[r2SCAN, averaged at 300 K] AlCuGeSiAs4 [No. 82]: average hole effective mass = 0.36 m0
[r2SCAN, averaged at 300 K] BiSr2SbO6 [No. 14]: average hole effective mass = 1.22 m0
[r2SCAN, averaged at 300 K] CdBa2Si2O7 [No. 113]: average hole effective mass = 2.78 m0
[a calculation of effective masses (r2SCAN on HSE06's structure, without spin-orbit coupling)] CdMg3O4 [No. 65]: average hole effective mass = 1.31 m0, electron density-of-states effective mass = 0.31 m0, electron effective mass in the lightest direction = 0.31 m0, heaviest principal electron mass = 0.33 m0, energy separation to the next conduction band at the CBM = 3.88 eV, hole density-of-states effective mass = 4.96 m0
[r2SCAN+U, averaged at 300 K] Cd2Mn3O8 [C2/m]: average hole effective mass = 3.37 m0
[r2SCAN, averaged at 300 K] HfCuLiSe3 [No. 36]: average hole effective mass = 1.18 m0
[r2SCAN+D4, averaged at 300 K] HgLuSeI [No. 63]: average hole effective mass = 0.60 m0
[r2SCAN, averaged at 300 K] MnNaSb [No. 129]: average hole effective mass = 0.63 m0